Simulation summary

orthorhombic AlPd2Sr2 (Fdd2, orthorhombic), structure optimized with r2SCAN, axes chosen so that b > a > c by r2SCAN + spin-orbit coupling + Boltzmann transport with a constant mean free path (remark: the same calculation in r2SCAN missed its lab check; the mean Hall coefficient's sign depends on the scattering that is assumed) => initial slope dρ_H/dB of the ordinary Hall resistivity for B ∥ a at 295 K (negative if electron-like) -0.461 ×10⁻¹⁰ m³/C, weak-field ordinary Hall coefficient at 295 K with the magnetic field along the b axis 1.82 ×10⁻¹⁰ m³/C, ordinary part of the weak-field Hall coefficient at 295 K for H//c (RH < 0 if electron-like) 0.887 ×10⁻¹⁰ m³/C, 295 K ordinary Hall coeff. (low field, avg. over directions, − for electrons, + for holes) 0.749 ×10⁻¹⁰ m³/C
amorphous 2:1:1 indium-gallium-zinc oxide, Ga atom (neighbours O at 1.81, 1.90 and 1.96 Å; H at 1.62 Å; nearest metal In at 2.99 Å; 1.62 Å from the defect) at an O vacancy holding one H (charge +1; as H on metal; the missing O was bonded to 1 In and 2 Ga; nearest metals Ga at 1.8 Å, In at 2.0 Å, Ga at 2.7 Å, Zn at 3.2 Å and In at 3.3 Å) by HSE06 ΔSCF on r2SCAN geometries (remark: not checked against measurements; a learned potential made the glass; without the cell's charged background, about 0.2 eV higher per unit of positive charge) => Ga 2p core-level binding energy shift relative to the Ga average in the defect-free film 0.33 eV
diamond cubic Si (Fd-3m), C on Si's site next to interstitial H, charge 0, spin 1/2, about C3v symmetry, nucleus: H with 1 C at 1.12 Å, part of the defect, 2.14 Å from the atom with the most spin by hybrid DFT (HSE06) => isotropic component of the ¹H hyperfine tensor -27.5 MHz, ¹H anisotropic hyperfine constant b (A∥ = a + 2b) 17.5 MHz, Voronoi spin population of the atom 0.129 electrons, l = 0 projected spin population in the atom's PAW sphere -0.006 electrons, p-projected spin magnetization within the atom's PAW sphere 0.009 electrons
a-HfO2 slab with 6.7 surface OH per nm², reaction C3H7O* + H* → iPrOH at a full inhibitor layer of isopropanol (bound by iPrOH + OH* → C3H7O* + H2O; 5.0 per nm²), surface cell area 1.19 nm² by transition-state theory on HSE06-D3(BJ)//r2SCAN+rVV10 (remark: r2SCAN+rVV10 missed its lab check on layers' densities and losses; one patch of a glass that a learned potential made; the loss may only thin the layer) => common logarithm of the net per-site reaction rate in s⁻¹ at 150 °C, competition from other reactions ignored 5.5, common logarithm of the net per-site reaction rate in s⁻¹ at 250 °C, competition from other reactions ignored 7.8, common logarithm of the net per-site reaction rate in s⁻¹ at 350 °C, competition from other reactions ignored 9.1, common logarithm of the net per-site reaction rate in s⁻¹ at 450 °C, competition from other reactions ignored 9.7
hexagonal TiB2 (P6/mmm, hexagonal), vacancy-mediated W diffusion, on the Ti sublattice, in a pair with one Ti vacancy by DFT (r2SCAN) => Bader charge on W at the saddle point 0.97 e, W magnetic moment at the saddle point 0.23 μ_B, relaxation volume at the saddle point 5.9 Å3, closest W-B contact in the saddle-point configuration 2.06 Å, closest W-Ti contact in the saddle-point configuration 2.45 Å
amorphous InGaZnO4 of low density (5.53 g/cm³), In atom (bonded to 5 O; 2.97 Å from the defect) at an O vacancy holding one H (charge -1; as H on metal; the missing O was bonded to 4 In; nearest metals In at 1.9 Å, In at 2.0 Å, In at 2.5 Å, In at 2.7 Å and Ga at 3.6 Å) by LAK on r2SCAN geometries (remark: such values missed their lab check, which had only other elements; a learned potential made the glass; metals trap two of the electrons, and in HSE06 such forms are almost never as stable as charge +1; includes a lasting rearrangement of the glass; the sign means little, as η is near 1) => C_Q (e²qQ/h) of ¹¹⁵In -287 MHz
bond-breaking step that turns adsorbed SiHCH3 into adsorbed SiCH3 plus hydrogen adatom on Ni/Si-terminated NiSi(111) by RPBE//rev-vdW-DF2 (remark: not checked against measurements) => surface reaction energy ΔE, each adsorbate in its own cell -0.86 eV
interstitial H near the interface of a-SiO2 on a-InGaZnO4 (interface model 2), distance to interface 1 = 0.6 Å, in a-InGaZnO4, CN(O) = 1 at q = +1, CN(In) = 1 and CN(Zn) = 1 at q = -1 by hybrid DFT (HSE06) (remark: one site in one model) => net spin polarization N↑ − N↓ in charge state -1 0.00 μ_B, shortest bond distance from the H atom, to a neighbouring In, charge state -1 1.763 Å, atomic charge of H in the intrinsic atomic orbital basis, charge state -1 -0.32 e